HfCo6Ga5 (space group No. 65) by HISS => magnetic moment 0.52 μB per atom
Mg3IrCu (space group Cmcm), (110) surface, 8.6 Å film by GGA-PBEsol => surface energy 1.23 J m-2